formula	symmetry	theory	Ga 4p electron count per atom (filled states)	occupied Ga 4p band centre relative to EF [eV]	Sn 5s electron count per atom (filled states)	occupied Sn 5s band centre relative to EF [eV]	Sn 5p electron count per atom (filled states)	occupied Sn 5p band centre relative to EF [eV]
In3Ga12Sn	P4/mmm, tetragonal	r2SCAN	1.8	-3.98	1.4	-6.61	2.2	-3.95